## KLiSO4 (P31c)
r²SCAN results
effective mass of holes in the a–b plane: 9.6 m₀
hole mass parallel to the c-axis: 2.4 m₀

## Hf2TiCu4Si4 (Immm)
r²SCAN results
5d-projected electron count per Hf site in the occupied bands: 3.3
mean energy of the filled hafnium 5d states measured from the Fermi level: -3.32 eV
3d-projected electron count per Ti site in the occupied bands: 3.0
mean energy of the filled titanium 3d states measured from the Fermi level: -1.91 eV
3d-projected electron count per Cu site in the occupied bands: 9.7
mean energy of the filled copper 3d states measured from the Fermi level: -4.45 eV

## Cu3AuF8 (P-1)
HSE06 results
maximum absolute local magnetic moment on Cu (atomic-sphere integration): 0.82 μ_B
maximum absolute local magnetic moment on Au (atomic-sphere integration): 0.59 μ_B

## Mg2Ir12P7 (P-6)
r²SCAN results
density of states at the Fermi energy including spin-orbit interaction: 0.42 per eV per atom
cohesive energy including spin-orbit coupling: 5.41 eV atom⁻¹

## MnPdAu2 (P4/mmm)
r²SCAN results
R(450 nm): 59 %
R(550 nm): 58 %
R(633 nm): 62 %
R(650 nm): 63 %

## CaIrZnGe (R3m)
r²SCAN results
unscreened intraband plasma energy: 4.79 eV
minimum unscreened plasma energy over polarizations: 1.59 eV
lowest-energy plasmon: 14.93 eV
LSPR quality factor −ε′/ε″ (λ = 633 nm): 0.62
α_s (opaque sample): 41 %
daylight transmission at 10 nm thickness: 40 %

## FeTaTe3 (P2_1/m)
r2SCAN+rVV10 results
magnetic moment: 0.0 Bohr magnetons per atom

## Y5Bi4Sb (I4/m)
HSE06 results
calculated E_gap: 0.0 eV